Task: estimate the GGA-PBE result for GaVMoO₇ in P1.
Answer: volumetric mass density 1.63 g cm⁻³, energy relative to the most stable decomposition products 67 meV per atom and atomisation energy per atom 5.62 eV atom⁻¹

Q: What does r²SCAN give for ScZr₃Co₂ in Cmme?
A: The volumetric mass density is 6.49 g cm⁻³, the energy relative to the most stable decomposition products is 87 meV per atom, the atomisation energy per atom is 5.24 eV atom⁻¹ and the total density of states (TDOS) at EF is 0.89 per eV per atom.